DFT results

| formula | case | functional | remark | average rate of phonon scattering by defects at 2 THz [ns⁻¹] | average rate of phonon scattering by defects at 3 THz [ns⁻¹] | average rate of phonon scattering by defects at 4 THz [ns⁻¹] | average rate of phonon scattering by defects at 6 THz [ns⁻¹] | average rate of phonon scattering by defects at 8 THz [ns⁻¹] | average rate of phonon scattering by defects at 12 THz [ns⁻¹] |
|---|---|---|---|---|---|---|---|---|---|
| 4H-silicon carbide | Ga replacing C (GaC), 4H polytype, hexagonal (h) C site, neutral, 1 unpaired electron, 1e20 defects/cm³ | PBEsol (partly with r2SCAN force constants) + T-matrix and Boltzmann transport | the same calculation in r2SCAN missed its lab check; leaves out scattering by the defect's spin or reorientation; rough, as its electronic state depends on the k-points; sensitive to a small gap between the defect's levels | 2.5 | 27 | 420 | 200 | 180 | 140 |